{"compound": "strontium hafnium nickel oxide Sr₂HfNiO₆", "space_group": "P4/mmm, no. 123", "system": "ε_biax = -0.75% in the (110) plane", "method": "DFT-r2SCAN", "perpendicular strain ε_⊥ along the (110) normal [%]": 0.553}